With rMS-RPBEl, we obtain for Cu1 Ga3 Mg2 [Pmm2, no. 25] (remark: doubtful: it includes the strain energy of another functional's geometry) an energy of formation of -0.15 eV/atom.